First-principles data

Crystal	Symmetry	Method	K/G	Longitudinal elastic wave velocity (vl) [km s⁻¹]	vt [km s⁻¹]	Average speed of sound [km s⁻¹]	θ_Debye [K]	Lower limit of lattice thermal conductivity [W/(m·K)]
monoclinic rhodium diarsenide	P2_1/c	r2SCAN	1.60	5.80	3.38	3.75	430	1.0